* Sr2MnO3Cl (space group P4/nmm, tetragonal): r2SCAN+U normalized volume derivative of the magnetic moment, (V/M)(dM/dV) 0.10, bulk modulus 59.6 GPa
* CrTi3S6 (space group P-31c, trigonal): DFT-r2SCAN normalized volume derivative of the magnetic moment, (V/M)(dM/dV) 1.10, bulk modulus 63.0 GPa
* YNiPt2 (space group P4/mmm, tetragonal): DFT-r2SCAN normalized volume derivative of the magnetic moment, (V/M)(dM/dV) 1.25, bulk modulus 166 GPa
* Sc3Zr3FeBi2 (space group P-62m, hexagonal): DFT-r2SCAN normalized volume derivative of the magnetic moment, (V/M)(dM/dV) 1.02, bulk modulus 75.2 GPa
* TbFe4Al8 (space group I4/mmm): DFT-r2SCAN (remark: 4f moments left out) normalized volume derivative of the magnetic moment, (V/M)(dM/dV) 1.53, bulk modulus 118 GPa
* Rb3Mn2Cl7 (space group I4/mmm, tetragonal): r2SCAN+U+rVV10 normalized volume derivative of the magnetic moment, (V/M)(dM/dV) 0.09, bulk modulus 29.0 GPa
* V2CoPt3 (space group Cmmm, orthorhombic): DFT-r2SCAN normalized volume derivative of the magnetic moment, (V/M)(dM/dV) 1.65, bulk modulus 215 GPa
* Fe2Ge (space group P-62m, hexagonal): DFT-r2SCAN normalized volume derivative of the magnetic moment, (V/M)(dM/dV) 0.59, bulk modulus 159 GPa